compound & case & theory & remark & log10 of the uptake rate ratio of Mo(110) to AlN at 150 °C & log10 of the uptake rate ratio of Mo(110) to AlN at 250 °C & log10 of the uptake rate ratio of Mo(110) to AlN at 350 °C \\
\hline
bare Mo(110) versus AlN(0001), with NH2 on three in four of the top Al atoms and NH3 on the rest & initial uptake of bis(cyclopentadienyl)dihydridomolybdenum with no inhibitor, precursor at 10 Pa & transition-state theory on r2SCAN+rVV10 (no better than guessing on published processes) & this method missed its lab check on sticking probabilities; first steps on ideal surfaces, not a film's selectivity; this approach missed its lab check on selectivity; uptake on Mo(110) may be too high & 35.4 & 29.5 & 25.4 \\